Calculated properties

When Sc2Pt (space group Pnma) is calculated with DFT-r2SCAN, the temperature coefficient of resistance (TCR) at room temperature is 0.36 % per K, the resistivity ρ at T = 77 K is 20 micro-ohm cm, the 8 nm wire resistivity at room temperature along the best of three axes is 100 micro-ohm cm, the current-weighted carrier mean free path ℓ (300 K) is 2.0 nm, the transport relaxation time τtr (Drude model, 300 K) is 9.0 fs and the κe (Wiedemann–Franz, 300 K) is 6.4 W m⁻¹ K⁻¹. When guanajuatite (Bi2Se3) (temp. 300 K) is calculated with r2SCAN+rVV10, the percentage ratio of third-order to harmonic forces under classical thermal sampling is 20, the percent of heat-carrying phonon scattering due to four-phonon processes is 8 and the off-diagonal contribution to lattice thermal conductivity in percent is 18. We ran DFT-r2SCAN on GeB4O7 (space group No. 31) (remark: signs depend on the cell's orientation) and found that its piezoelectric charge coefficient d15 is 3.2 pC/N, its piezoelectric charge coefficient d24 is 7.9 pC/N, its piezoelectric charge coefficient d31 is 0.9 pC/N, its piezoelectric charge coefficient d32 is 2.4 pC/N and its piezoelectric charge coefficient d33 is 0.8 pC/N. When TaScO4 (space group No. 30) is calculated with DFT-r2SCAN (remark: signs depend on the cell's orientation), the r33^ion is 6.06 pm/V, the r42^ion is 4.23 pm/V, the r23^ion is 3.64 pm/V, the r13^ion is 1.94 pm/V and the r51^ion is 1.73 pm/V. We ran DFT-r2SCAN on Ta 4f core electrons in TaAg3S4 (space group No. 215) (reference: tantalum, in space group 229) and found that its core-level-to-VBM binding energy difference is 23.99 eV, its BE shift is 2.39 eV, its core-level binding energy shift due to initial-state effects is 1.32 eV and its BE shift due to core-hole screening is 1.07 eV. When NaPO3 (space group No. 2) is calculated with DFT-HSE06, the ε∞ is 2.25, the refractive index (RI) is 1.50, the optical anisotropy Δn is 0.030, the electronic zero-frequency reflectivity R(0) is 0.040 and the electronic polarizability αe is 4.43 Å³ per formula unit. Experiment gives NaPO3 (amorphous) a refractive index of 1.484 (at 589.3 nm, melt-quenched metaphosphate glass, nominal composition). When Nb3TiO6 (space group No. 148) is calculated with r2SCAN+U, the Ti root mean square displacement (1D RMSD) at 0 K is 0.038 Å, the Nb root mean square displacement (1D RMSD) at 0 K is 0.030 Å and the O root mean square displacement (1D RMSD) at 0 K is 0.053 Å. When electrons in C6H12O14P2Zn (space group P-1) is calculated with HSE06+SOC, the 600 K Seebeck coefficient when doped to 1e+18 carriers per cubic centimeter is -727 μV K⁻¹, the 600 K Seebeck coefficient when doped to 1e+19 carriers per cubic centimeter is -528 μV K⁻¹, the 600 K Seebeck coefficient when doped to 1e+20 carriers per cubic centimeter is -329 μV K⁻¹ and the 600 K Seebeck coefficient when doped to 1e+21 carriers per cubic centimeter is -123 μV K⁻¹.